Calculated properties

Rb8MnW3O16 (space group Pm) by r2SCAN+U (remark: the crystal is unstable) → O2 release energy 0.00 eV per molecule
LuBi11W4Te4O42 (space group P1) by r2SCAN+U (remark: the crystal is unstable) → O2 release energy 0.77 eV per molecule
MnSn3O8 (space group Cmmm) by r2SCAN+rVV10 (remark: the crystal is unstable) → O2 release energy 2.29 eV per molecule